DFT results

1. gas-phase dissociative electron attachment e⁻ + MoCp2Cl2 → MoCpCl2⁻ + Cp: r2SCAN-D4//ωB97X-D3(BJ) (remark: not checked against measurements) thermochemical threshold Eth(0 K) 0.72 eV
2. gas-phase dissociative electron attachment e⁻ + CrO2H(OiPr) → Cr(O)H(OiPr)⁻ + O: PBE0-D3(BJ)//ωB97X-D3(BJ) (remark: not checked against measurements; the double hybrid and the other functionals disagree) thermochemical threshold Eth(0 K) 2.76 eV
3. gas-phase dissociative ionization e⁻ + AlMe(OtBu) → Al(OtBu) + CH3⁺ + 2 e⁻: CCSD(T)//ωB97X-D3(BJ) (remark: not checked against measurements) thermochemical threshold Eth(0 K) 11.13 eV
4. electron-induced heterolytic cleavage SbOF2 → SbF2⁺ + O⁻ in the gas phase: CCSD(T)//ωB97X-D3(BJ) (remark: not checked against measurements) thermochemical threshold Eth(0 K) 10.37 eV
5. gas-phase ion-pair formation e⁻ + NMe2Pr → nPr⁺ (rearranged) + NMe2⁻ + e⁻, parent molecule: N,N-dimethylpropylamine: B2GP-PLYP-D3(BJ)//ωB97X-D3(BJ) (remark: not checked against measurements) thermochemical threshold Eth(0 K) 9.93 eV
6. reaction CF3CH2(g) + e⁻ → CF3(g) + CH2⁻(g), parent molecule: 2,2,2-trifluoroethyl radical: ωB97M-V//ωB97X-D3(BJ) (remark: not checked against measurements) thermochemical threshold Eth(0 K) 3.99 eV
7. the gas-phase dissociative ionization e⁻ + GeCl3(dmp) → GeCl3 + dmp⁺ (rearranged) + 2 e⁻, dmp: 3-dimethylaminopropyl: r2SCAN-D4//ωB97X-D3(BJ) (remark: not checked against measurements) thermochemical threshold Eth(0 K) 8.20 eV
8. gas-phase ion-pair formation e⁻ + Si(nPr)(OMe)2 → Si(nPr)(OMe)⁺ + OCH3⁻ + e⁻: r2SCAN-D4//ωB97X-D3(BJ) (remark: not checked against measurements) thermochemical threshold Eth(0 K) 9.40 eV
9. the gas-phase dissociative ionization e⁻ + PGMEA → CH3OCH2CH(O)CH3⁺ (rearranged) + CH3CO + 2 e⁻, parent molecule: 1-methoxy-2-propyl acetate: r2SCAN-D4//ωB97X-D3(BJ) thermochemical threshold Eth(0 K) 9.73 eV
10. gas-phase dissociative ionization e⁻ + GeH2(thf) → GeH(thf) + H⁺ + 2 e⁻, thf: tetrahydrofuran: B2GP-PLYP-D3(BJ)//ωB97X-D3(BJ) (remark: not checked against measurements) thermochemical threshold Eth(0 K) 16.51 eV
11. the gas-phase dissociative ionization e⁻ + Pd(OH) → Pd⁺ + OH + 2 e⁻: PBE0-D3(BJ)//ωB97X-D3(BJ) (remark: not checked against measurements) thermochemical threshold Eth(0 K) 10.59 eV
12. dissociative attachment process e + BCl2(PH3) → Cl⁻ + BCl(PH3) in the gas phase: B2GP-PLYP-D3(BJ)//ωB97X-D3(BJ) (remark: not checked against measurements; a ground state's spin is unsure; a ligand is only loosely held, with no true bond) thermochemical threshold Eth(0 K) 0.84 eV
13. gas-phase dissociative ionization e⁻ + SnMe3(O2CH) → SnMe2(O2CH)⁺ + CH3 + 2 e⁻: PBE0-D3(BJ)//ωB97X-D3(BJ) (remark: not checked against measurements) thermochemical threshold Eth(0 K) 9.03 eV
14. the gas-phase dissociative ionization e⁻ + GaH2(OH2) → GaH(OH2)⁺ + H + 2 e⁻: ωB97M-V//ωB97X-D3(BJ) (remark: not checked against measurements) thermochemical threshold Eth(0 K) 9.11 eV
15. the gas-phase dissociative ionization e⁻ + Ta(CF3)F4 → Ta(CF3)F3 + F⁺ + 2 e⁻: B2GP-PLYP-D3(BJ)//ωB97X-D3(BJ) (remark: not checked against measurements) thermochemical threshold Eth(0 K) 23.36 eV
16. dissociative attachment process e + CoO2 → O⁻ + CoO in the gas phase: B2GP-PLYP-D3(BJ)//ωB97X-D3(BJ) (remark: not checked against measurements; a ground state's spin is unsure; spin-contaminated) thermochemical threshold Eth(0 K) 2.59 eV
17. gas-phase dissociative ionization e⁻ + Mo(NCMe)2 → Mo(NCMe) + MeCN⁺ + 2 e⁻, NCMe: acetonitrile: PBE0-D3(BJ)//ωB97X-D3(BJ) (remark: not checked against measurements) thermochemical threshold Eth(0 K) 12.01 eV
18. gas-phase dissociative electron attachment e⁻ + C4F10 → n-C3F7 + CF3⁻, parent molecule: decafluorobutane: PBE0-D3(BJ)//ωB97X-D3(BJ) (remark: not checked against measurements) thermochemical threshold Eth(0 K) 2.08 eV
19. dissociative attachment process e + IrClBr → Cl⁻ + IrBr in the gas phase: PBE0-D3(BJ)//ωB97X-D3(BJ) (remark: not checked against measurements) thermochemical threshold Eth(0 K) 0.46 eV
20. gas-phase dissociative ionization e⁻ + Al(OMe)2 → Al(OMe) + OCH3⁺ (rearranged) + 2 e⁻: r2SCAN-D4//ωB97X-D3(BJ) (remark: not checked against measurements) thermochemical threshold Eth(0 K) 10.23 eV
21. gas-phase dissociative ionization e⁻ + Co(CO)(NO)(NCMe) → Co(CO)(NO)⁺ + MeCN + 2 e⁻, NCMe: acetonitrile: B2GP-PLYP-D3(BJ)//ωB97X-D3(BJ) (remark: not checked against measurements) thermochemical threshold Eth(0 K) 8.39 eV
22. reaction TiCl3(OH)(g) + e⁻ → TiCl3(g) + OH⁻(g): PBE0-D3(BJ)//ωB97X-D3(BJ) (remark: not checked against measurements) thermochemical threshold Eth(0 K) 2.67 eV
23. polar dissociation of an isolated ZrF(NH2) molecule to ZrF⁺ and NH2⁻ by electron impact: PBE0-D3(BJ)//ωB97X-D3(BJ) (remark: not checked against measurements; a ground state's spin is unsure) thermochemical threshold Eth(0 K) 10.46 eV
24. the gas-phase dissociative ionization e⁻ + GeH2(CF3) → GeH2 + CF3⁺ + 2 e⁻: B2GP-PLYP-D3(BJ)//ωB97X-D3(BJ) (remark: not checked against measurements) thermochemical threshold Eth(0 K) 11.15 eV